DFT results

formula	system	functional	remark	harmonic free energy of adsorption at 10 Pa (200 °C) [eV]	harmonic free energy of adsorption at 10 Pa (300 °C) [eV]	harmonic free energy of adsorption at 10 Pa (400 °C) [eV]
AlBr2I surface species on an Al3Ti(110) slab with aluminum termination	-	rev-vdW-DF2	this method missed its lab check on binding energies	-0.92	-0.65	-0.38
C2H4(ads) on Ti5Si3(0001) with Si/Ti termination	-	r2SCAN+rVV10//rev-vdW-DF2	the same calculation in rev-vdW-DF2 missed its lab check on binding energies; run without spin, with rev-vdW-DF2's change with spin added; the program warned about an electronic state	-0.90	-0.64	-0.38
Zn* on Ir(111)	-	r2SCAN+rVV10//rev-vdW-DF2	the same calculation in rev-vdW-DF2 missed its lab check on binding energies	-1.28	-1.07	-0.87
HCl(ads) on NiAl(110) with Al/Ni termination	-	optB88-vdW//rev-vdW-DF2	the same calculation in rev-vdW-DF2 missed its lab check on binding energies	0.67	0.86	1.04
HF adsorbed on Al/Rh-terminated RhAl(110)	-	rev-vdW-DF2	this method missed its lab check on binding energies	0.67	0.85	1.03
SiH2I2 adsorbate on a Mo/Si-terminated (110) slab of tetragonal MoSi2	-	r2SCAN+rVV10//rev-vdW-DF2	the same calculation in rev-vdW-DF2 missed its lab check on binding energies	-1.48	-1.21	-0.96
SiF2 on the (321) surface of molybdenum	-	r2SCAN+rVV10//rev-vdW-DF2	the same calculation in rev-vdW-DF2 missed its lab check on binding energies	-2.24	-1.98	-1.73
CH3NH2 on the (0001) surface of cobalt	-	rev-vdW-DF2	this method missed its lab check on binding energies	0.18	0.43	0.67
CH3C(CH2)CH3 on the (10-11) surface of ruthenium	-	optB88-vdW//rev-vdW-DF2	the same calculation in rev-vdW-DF2 missed its lab check on binding energies	-0.23	0.04	0.30
atomic Cl adsorbed on Si/Ti-terminated C54-TiSi2(131) (axes a < b < c)	-	optB88-vdW//rev-vdW-DF2	the same calculation in rev-vdW-DF2 missed its lab check on binding energies	-3.35	-3.15	-2.95
CH2NH surface species on a Mo5Si3(110) slab with silicon termination	-	RPBE//rev-vdW-DF2	the same calculation in rev-vdW-DF2 missed its lab check on binding energies	0.02	0.30	0.58
Mo/N-terminated β-Mo2N(001) with adsorbed Mo(C6H6)2	-	rev-vdW-DF2	this method missed its lab check on binding energies	-0.47	-0.20	0.07
Co(iPr-dad)2 adsorbed on Si-terminated CoSi2(111)	iPr-dad: 1,4-diisopropyl-1,4-diazabutadiene	rev-vdW-DF2	this method missed its lab check on binding energies	0.16	0.50	0.82
Al(CH3CH(CH2)CH3)2Cl adsorbed on Al-terminated θ-CuAl2(001)	-	r2SCAN+rVV10//rev-vdW-DF2	the same calculation in rev-vdW-DF2 missed its lab check on binding energies	-0.25	0.04	0.32
PH3 on the (211) surface of rhodium	-	optB88-vdW//rev-vdW-DF2	the same calculation in rev-vdW-DF2 missed its lab check on binding energies	-0.57	-0.35	-0.13
CH3I adsorbed on Si-terminated TaSi2(10-12)	-	r2SCAN+rVV10//rev-vdW-DF2	the same calculation in rev-vdW-DF2 missed its lab check on binding energies	0.48	0.71	0.92